tetragonal K<sub>3</sub>NaSn<sub>3</sub>Se<sub>8</sub> (space group No. 125) / r2SCAN+rVV10 / B<sub>0</sub> 20 GPa
tetragonal ScMn<sub>2</sub>Al<sub>5</sub> (space group No. 139), (116) slab / r2SCAN / work function φ 4.09 eV
cubic ScNi<sub>4</sub>Zn (space group No. 216), (111) slab, spin polarization neglected / RPBE / surface energy 1.61 J/m2
triclinic TlAg<sub>23</sub>S<sub>8</sub>F<sub>8</sub> (space group No. 1) / r2SCAN / magnetization M 0.00 μB/atom